Simulation summary

Calculations on Al3P2As (P3m1) (-0.75% strain applied along the [0001] axis) with DFT (PBEsol) yield a volume of 21 Å³ per atom.

Calculations on ordered In0.25Ga0.75Te (P3m1) with HSE06@PBE yield a calculated smallest direct gap of 0.810 eV.